Calculations on a neutral Ga antisite on the S site (Ga_S) (site 1 of 2) in GaY₄AsS₂ (No. 10) (relative to the pure elements, supercell of 32 atoms) with r2SCAN yield a formation enthalpy of 4.17 eV.